DFT results

[PBEsol] intermetallic ZrTi2Co3Cu6 [Fmmm, No. 69]: bulk modulus B = 180 GPa